1. La2MgPd2 (space group P4/mbm): r2SCAN spectral width of the hyperbolic regime 0.00 eV, avg. Im ε_inter for λ from 800 to 2500 nm 39